Task: estimate the PET-MAD-S 1.6+D3(BJ) (machine-learned potential) result for a nanosheet of monoclinic GaSe (gallium monoselenide) [C2/m] (layer count 3).
Answer: cleavage energy E_cl 0.24 J/m^2

Task: estimate the PBE+D3(BJ) result for a nanosheet of rhombohedral ordered In₀.₅Ga₀.₅S [R3m] (1L).
Answer: cleavage energy E_cl 0.29 J/m^2